Simulation summary

DFT (r2SCAN) run on GeSi3O8 [#12], (010) plane strained biaxially by -1% finished: hole effective mass (harmonic mean over directions) = 1.222 m₀, strain energy Es = 3.072 meV per atom, mean in-plane stress (negative in compression) = -5.573 GPa